Calculations on the reaction Mo((CH3)3CN)2(N(CH3)2)2* → Mo((CH3)3CN)2(CH3NCH2)(N(CH3)2)* + H* on Mo(110) precovered with 9.1 H per nm² (lateral cell area: 1.75 nm²) with harmonic transition-state theory on RPBE//rev-vdW-DF2 (remark: may be too fast, as any rise to the separated fragments isn't counted) yield a log₁₀ of the reaction probability per gas-surface collision at 300 °C, without blocking by the layer of -16.4. With harmonic transition-state theory on optB88-vdW//rev-vdW-DF2, we obtain for the reaction Si2H6* → SiH3SiH2* + H* on Ru(0001) precovered with 11.8 O per nm² (1.02 nm² cell) (remark: the same calculation in rev-vdW-DF2 missed its lab check on clean surfaces' barriers; any barrier to entering the layer is left out) a log₁₀ of the reaction probability per gas-surface collision at 300 °C, without blocking by the layer of -0.1.